Simulation summary

## M-phase (P21/c) HfO2 (001) film with 6 layers of metal ions and vacuum on both sides, 2×1 cell, bare, doped with 1 La for Hf and 1 interstitial H per 53 Å² cell, dopants in the outermost cation layer
r2SCAN on r2SCAN+rVV10 geometries results
remark: not checked against measurements
dissolution energy of hexagonal La2O3 together with H2O (displaced host cations form monoclinic HfO2): -2.445 eV per La
change in vacuum-level offset upon doping (face nearer the dopants minus far face): -1.10 eV